cleavage of hydrogen from surface-bound CH3CCHCCH3, with CH3CCHCCH2 and H both staying adsorbed, on RuAl(100) terminated by aluminum by harmonic transition-state theory on r2SCAN+rVV10//rev-vdW-DF2 (remark: the same calculation in rev-vdW-DF2 missed its lab check on barriers) → decadic logarithm of the forward rate coefficient in s⁻¹ at 200 °C -1.1, decadic logarithm of the forward rate coefficient in s⁻¹ at 300 °C 1.2, decadic logarithm of the forward rate coefficient in s⁻¹ at 400 °C 2.9, log10 of the reverse rate constant in s⁻¹ at 300 °C, per site at unit coverages 4.7
the reaction 2 Co(iPr-dad)2(g) + 9 Al(CH3)3(g) + 49/6 H2(g) → Co2Al9(s) + 76/9 CH3CHCH2(g) + 8 HCN(g) + 77/3 CH4(g), iPr-dad: 1,4-diisopropyl-1,4-diazabutadiene by rev-vdW-DF2 (remark: this method missed its lab check, putting depositions too far uphill) → electronic reaction energy ΔE_r -4.22 eV, free energy change of the reaction at 200 °C, 1 bar of each gas -18.60 eV, free energy change of the reaction at 300 °C, 1 bar of each gas -21.59 eV, free energy change of the reaction at 400 °C, 1 bar of each gas -24.48 eV
Si, N substitutional paired with a C substitutional (N_Si–C_Si), charge 0, spin 1/2, about C3v symmetry, nucleus: Si with 4 Si at 2.35 to 2.40 Å, 3.74 Å from the atom with the most spin, mean of 6 alike by r2SCAN on HSE06 geometries (remark: sensitive to the k-mesh; the isotropic part lacks core polarization) → A_iso(²⁹Si) -8.82 MHz, ²⁹Si dipolar hyperfine coupling T (A∥ = a_iso + 2T) -1.68 MHz
dissociation of adsorbed MoCl5 into adsorbed MoCl4 and Cl on O-precovered Mo(110) (6.2 O atoms per nm²), 1.12 nm² surface supercell by harmonic transition-state theory on r2SCAN+rVV10//rev-vdW-DF2 (remark: the same calculation in rev-vdW-DF2 missed its lab check on clean surfaces' barriers; the layer rearranges into a higher form than its reference, and a lower one may exist; it may split as it lands; the saddle has no imaginary mode on a rigid slab; may be too fast, as any rise to the separated fragments isn't counted) → decadic logarithm of the forward rate coefficient in s⁻¹ at 200 °C 11.8, decadic logarithm of the forward rate coefficient in s⁻¹ at 300 °C 11.9, decadic logarithm of the forward rate coefficient in s⁻¹ at 400 °C 12.0
the gas-phase ion-pair formation e⁻ + Ir(CO)(N2) → Ir(CO)⁻ + N2⁺ + e⁻ by r2SCAN-D4//ωB97X-D3(BJ) (remark: not checked against measurements; includes a large, rough spin-orbit shift) → thermochemical threshold at 0 K 15.58 eV
polar orthorhombic (Pca21) ZrO2 with La on 12.5% of the cation sites, Ge on 6.25% of the cation sites and compensating vacancies on 3.12% of the O sites, stress-free, one quasi-random Zr26La4Ge2O62 cell, single domain, axis 1 the long one and 3 along the polarization as counted from fluorite by r2SCAN meta-GGA (remark: not checked against measurements; the polar phase is strongly distorted; a more distorted form of the stress-free polar phase is lower) → e33 -0.61 C/m2, e31 -1.06 C/m2, e32 -0.78 C/m2, e15 0.02 C/m2, e24 0.91 C/m2
reaction Al(CH3CH(CH2)CH3)(CH2CHCH2)* → Al(CH3CH(CH2)CH3)* + CH2CHCH2* on Al/Rh-terminated RhAl(110) by optB88-vdW//rev-vdW-DF2 (remark: the same calculation in rev-vdW-DF2 missed its lab check) → E_a from the adsorbed reactant 0.26 eV
gaseous TiCpH2⁻, triplet, anion of: (cyclopentadienyl)dihydridotitanium by r2SCAN-D4//ωB97X-D3(BJ) (remark: the singlet is spin-contaminated, so the true gap is probably about twice this) → singlet–triplet electronic energy gap (E_S − E_T) 0.27 eV